First-principles data

RPBE//rev-vdW-DF2 run on reaction Ir(MeCp)(cod)* + O* → Ir(cyclo[CCH2CH2CHCHCH2CH2CH])(MeCp)* + OH* on Ir(211), cod: 1,5-cyclooctadiene (remark: this method puts whole depositions too far uphill) finished: reaction energy (each species adsorbed separately) = -1.16 eV
optB88-vdW//rev-vdW-DF2 run on the reaction HCN* → CH* + N* on Al-terminated γ-TiAl(110) (remark: not checked against measurements) finished: reaction energy (each species adsorbed separately) = -1.29 eV
RPBE//rev-vdW-DF2 run on *Al(CH3)F → *Al(CH3) + *F on the Al/Ir-terminated IrAl(110) facet (remark: this method puts whole depositions too far uphill) finished: reaction energy (each species adsorbed separately) = 0.71 eV
optB88-vdW//r²SCAN+rVV10 run on amorphous SiO2 surface bearing 4.1 OH groups per nm², reaction O-H* + HfCp(NMe2)3 → O-Hf(C5H5)(NMe2)2* + HNMe2 (HfCp(NMe2)3 = (cyclopentadienyl)tris(dimethylamido)hafnium) at a full inhibitor layer of trimethoxy(phenyl)silane (bound by SiPh(OMe)3 + H* → SiC8H11O2* + CH4O; 2.1 per nm²), 1.45 nm² cell (remark: not checked against measurements; one patch of a glass that a learned potential made; the slab has a lower form) finished: reaction energy (from the separated reactants to the adsorbed products) = -0.08 eV, reaction energy (from the separated reactants to the separated products) = -0.29 eV
RPBE//rev-vdW-DF2 run on the reaction CHC(C)O* → CCO* + CH* on Mo(110) (remark: not checked against measurements) finished: reaction energy (each species adsorbed separately) = -0.98 eV
rev-vdW-DF2 run on the reaction Si2H6* + Cl* → SiH3SiH2* + HCl* on Si-terminated C54-TiSi2(111) precovered with 10.3 Cl per nm², 1.36 nm² cell (remark: not checked against measurements; the surface itself rearranges; the layer rearranges into a lower form than its reference; an adsorbed state may be short-lived; it may split as it lands; the layer rearranges into a higher form than its reference, and a lower one may exist; the layer has a lower arrangement that the search missed; may include a further rebuilding of the surface) finished: reaction energy (each species adsorbed separately) = 0.34 eV
r²SCAN+rVV10//rev-vdW-DF2 run on Ru(CH2CHCH2)(CH2CCH2)* → Ru(CH2CHCH2)* + CH2CCH2* on Ru(0001) (remark: this method puts whole depositions too far uphill) finished: reaction energy (each species adsorbed separately) = 0.26 eV
r²SCAN+rVV10 run on chlorine-passivated Si0.5Ge0.5(100)-2×1 surface with a single Cl bonded to every dimer atom, etch step (*Ge)2(*GeCl)SiCl → the surface without it + SiCl2(g) (SiCl2 leaving, with its neighbour's Cl), at the Si that starts bonded to Cl at 2.04, Ge at 2.38, Ge at 2.39 and Ge at 2.46 Å, whose 2.39 Å bond breaks, whose 2.38 Å bond breaks, whose 2.46 Å bond breaks, 1.22 nm² cell (remark: not checked against measurements; for the first to leave a perfect terrace; one random arrangement of the alloy) finished: reaction energy (to the adsorbed products, before desorption) = 3.46 eV